Simulation summary

hydroxylated α-Al2O3(0001) with a bridging OH density of 15.3 nm⁻², band of the rock of SiH3 bonded to O (the lower in wavenumber of 2 such; one mode per cell) at the reacting site after the step O-H* + SiH3(NSi2H6) → O-SiH3* + disilazane, simulation cell of 1.4 nm² / rev-vdW-DF2 (remark: not checked against measurements; the product may have lower forms) / I_IR per cell (E ⊥ surface): 0.0 km/mol
Q³ α-cristobalite SiO2(101) surface (4.9 SiOH nm⁻²), band of the bend of CH bonded to two C and Hf (mixed with the C-C stretch of CH bonded to two C and Hf; the 3rd highest in wavenumber of 5 such; 2 modes per cell) at the reacting site before the step O-Hf(C5H5)(NMe2)2* → O-HfH(C5H5)(NMe2)* + MeN=CH2 (earlier: HfCp(NMe2)3 binds at O-H and loses NMe2 as HNMe2), simulation cell of 1.6 nm² / PBEsol (remark: not checked against measurements) / I_IR per cell (E ⊥ surface): 8.8 km/mol
hydrogen-terminated diamond (111) surface with one H on each surface C, band of the antisymmetric Hf-Cl stretch of Cl bonded to Hf (2 modes per cell) at the reacting site after the step C-H* + HfCl4 → C-HfCl3* + HCl, simulation cell of 0.9 nm² / r2SCAN+rVV10 (remark: not checked against measurements; the product may have lower forms) / I_IR per cell (E ⊥ surface): 0.0 km/mol
otherwise H-terminated Si(001)-2×1, band of the bend of GeH bonded to Ge and two Si (2 modes per cell) at the reacting site after the step AsH3(g) → AsH2* + H* (at the two atoms of one dimer (bare Ge and bare Ge)), simulation cell of 2.4 nm² / PBEsol (remark: not checked against measurements; the product may have lower forms; rough, from few k-points) / infrared intensity per cell, sum of the two in-plane polarizations: 600 km/mol
(2×1)-reconstructed Ge(100) surface with each dimer atom capped by a single H, band of the skeletal bend at N bonded to two C and Hf (mixed with the skeletal bend at Hf bonded to Ge and three N; N-C stretch of CH3 bonded to N; the highest in wavenumber of 3 such; one mode per cell) at the reacting site after the step Ge-H* + Hf(NEtMe)4 → Ge-Hf(NEtMe)3* + HNEtMe, simulation cell of 1.3 nm² / PBEsol (remark: not checked against measurements; the product may have lower forms) / I_IR per cell (E ⊥ surface): 5.3 km/mol
bare AlN(10-10), band of the antisymmetric C-H stretch of CH3 bonded to Al and Si (one mode per cell) at the reacting site after the step SiMe3(NMe2) → SiMe3* + NMe2*, simulation cell of 0.9 nm² / PBEsol (remark: not checked against measurements; the product may have lower forms) / I_IR per cell (E ⊥ surface): 0.1 km/mol
amorphous Si3N4 with 4.3 F and 4.3 NH per nm², band of the bend of NH bonded to two Si (the lower in wavenumber of 2 such; one mode per cell), simulation cell of 1.2 nm² / PBEsol (remark: not checked against measurements; one small patch, and a learned potential made the glass) / I_IR per cell (E ⊥ surface): 0.6 km/mol
Ga2O3(010) (β phase, hydroxylated, terminal OH 5.8/nm², bridging OH 5.8/nm²), band of the Ga-O stretch of OH bonded to Ga (the highest in wavenumber of 3 such; 4 modes per cell), simulation cell of 1.4 nm² / PBEsol (remark: not checked against measurements) / I_IR per cell (E ⊥ surface): 71 km/mol
bare Ru(0001), band of the C-H stretch of CH3 bonded to N (the lower in wavenumber of 2 such; 2 modes per cell) at the reacting site before the step NMe2* + H* → HNMe2 (earlier: HNMe2 dissociates at a bond to H), 1.0 nm² cell / PBEsol (remark: not checked against measurements) / I_IR per cell (E ⊥ surface): 17 km/mol
a-InGaZnO4 (6.9 OH/nm²), band of the Ga-O stretch of OH bonded to Ga (the higher in wavenumber of 2 such; one mode per cell), simulation cell of 1.2 nm² / rev-vdW-DF2 (remark: not checked against measurements; one small patch, and a learned potential made the glass) / I_IR per cell (E ⊥ surface): 20 km/mol
H/Si0.5Ge0.5(100)-(2×1) with two H per dimer (one on each atom), band of the symmetric C-H stretch of CH3 bonded to Si (3 modes per cell) at the reacting site after the step Si-H* + SiMe3(NMe2) → Si-SiMe3* + HNMe2, simulation cell of 1.2 nm² / r2SCAN+rVV10 (remark: not checked against measurements; this method's intensities are noisy on Si and Ge, and weak ones by twofold or more; one random arrangement of the alloy; the product may have lower forms) / I_IR per cell (E ⊥ surface): 7.6 km/mol
fluorinated rutile TiO2(110), with 5.2 terminal F and 5.2 bridging F per nm², band of the Ti-F stretch of F bonded to Ti (mixed with the motion of the slab's own bonds; one mode per cell), simulation cell of 1.1 nm² / PBEsol (remark: not checked against measurements; one of several forms of this termination; rough, from few k-points) / infrared intensity per cell, sum of the two in-plane polarizations: 19 km/mol